Computed values

the second transition state in the aqueous cleavage of the Si-Si bond of SiH2(OH)-SiH2PH2 (a cluster model of phosphorus-doped silicon) by F⁻, 3 further explicit waters, etchant at 1 mol/L, associative path; at this point: Si-Si breaks | B3LYP-D4/C-PCM | Si-Si distance (bond to the leaving group): 3.039 Å | magnitude of the imaginary frequency: 75 cm-1